r²SCAN run on Ca2Co2CuO5 [#38], biaxial ε∥ = -1%, (001) plane finished: distance from Cu to its farthest first-shell neighbor = 1.950 angstrom, out-of-plane strain normal to (001) = 0.732 %
HSE06 run on Cu2ZnGeS3Te [#1] finished: distance from Cu to its farthest first-shell neighbor = 2.591 angstrom
r²SCAN run on Sn2Cu5S7 [#5], biaxial ε∥ = -1.2%, (100) plane finished: distance from Cu to its farthest first-shell neighbor = 2.317 angstrom, out-of-plane strain normal to (100) = 1.445 %
r²SCAN run on Cu2SnTe3 [Imm2], at 1 GPa finished: distance from Cu to its farthest first-shell neighbor = 2.569 angstrom, ΔV/V0 = -1.847 %
r²SCAN run on Ti2W10Al3Cu [#42], biaxial ε∥ = +4.5%, (001) plane finished: distance from Cu to its farthest first-shell neighbor = 2.876 angstrom, out-of-plane strain normal to (001) = -2.492 %
r²SCAN run on IrCu3 [#12], biaxial ε∥ = -1%, (001) plane finished: distance from Cu to its farthest first-shell neighbor = 2.634 angstrom, out-of-plane strain normal to (001) = 1.419 %
r²SCAN run on NbCu2CoAl2 [Pmma], +2% uniaxial strain along [010] finished: distance from Cu to its farthest first-shell neighbor = 2.992 angstrom, mean ε_trans = -0.878 %
r²SCAN run on CuMnO2 [P-1], +1% uniaxial strain along [100] finished: distance from Cu to its farthest first-shell neighbor = 1.831 angstrom, mean ε_trans = -0.263 %
r²SCAN run on Cu3Ni3Sn2 [#6], biaxial ε∥ = -1.2%, (010) plane finished: distance from Cu to its farthest first-shell neighbor = 2.777 angstrom, out-of-plane strain normal to (010) = 1.072 %
r²SCAN run on Ag9Cu [C2/m], at 16 GPa finished: distance from Cu to its farthest first-shell neighbor = 2.811 angstrom, ΔV/V0 = -10.37 %
r²SCAN run on CuGe2As3 [#9], pressure: 0.5 GPa finished: distance from Cu to its farthest first-shell neighbor = 2.355 angstrom, ΔV/V0 = -0.677 %
r²SCAN run on Cu2HgGeSe2Te2 [#38], +1.2% uniaxial strain parallel to [100] finished: distance from Cu to its farthest first-shell neighbor = 2.580 angstrom, mean ε_trans = -0.407 %
HSE06 run on RbKCu4Cl4I2 [#6], biaxial ε∥ = +4.5%, (100) plane finished: distance from Cu to its farthest first-shell neighbor = 2.887 angstrom, out-of-plane strain normal to (100) = -5.689 %
HSE06 run on copper germanium selenide [#36], biaxial ε∥ = -0.5%, (010) plane finished: distance from Cu to its farthest first-shell neighbor = 2.445 angstrom, out-of-plane strain normal to (010) = 0.407 %
r²SCAN run on CoCu4Al7 [#35] finished: distance from Cu to its farthest first-shell neighbor = 2.619 angstrom
r²SCAN run on Ru6Ag6CuNi3 [#42] finished: distance from Cu to its farthest first-shell neighbor = 2.966 angstrom
r²SCAN run on Sr2Cu2O5 [#55], +2.4% uniaxial strain parallel to [100] finished: distance from Cu to its farthest first-shell neighbor = 2.112 angstrom, mean ε_trans = -0.604 %
r²SCAN run on La2Cu2O5 [#55], biaxial ε∥ = +0.8%, (100) plane finished: distance from Cu to its farthest first-shell neighbor = 1.963 angstrom, out-of-plane strain normal to (100) = -0.862 %
r²SCAN run on BaCu4Se3 [#63] finished: distance from Cu to its farthest first-shell neighbor = 2.911 angstrom
r²SCAN run on La2CuN3 [#71], biaxial ε∥ = +1.2%, (100) plane finished: distance from Cu to its farthest first-shell neighbor = 1.996 angstrom, out-of-plane strain normal to (100) = -0.938 %
r²SCAN run on Cu2CoS3 [Pmmn], +0.5% uniaxial strain along [001] finished: distance from Cu to its farthest first-shell neighbor = 2.298 angstrom
r²SCAN run on Ni3Au2CuSn2 [Pm], -1.2% uniaxial strain along [100] finished: distance from Cu to its farthest first-shell neighbor = 2.992 angstrom, mean ε_trans = 0.461 %
r²SCAN run on CaCu2O3 [#59] finished: distance from Cu to its farthest first-shell neighbor = 2.039 angstrom
GGA-PBEsol run on Ru3CoCu6Al2 [#8], +3% uniaxial strain parallel to [010] finished: distance from Cu to its farthest first-shell neighbor = 3.024 angstrom, mean ε_trans = -1.227 %